When Ge2Si3 in R-3m is calculated with PBEsol (remark: without LO-TO splitting), the highest-frequency Γ mode without LO–TO splitting is 488 cm-1.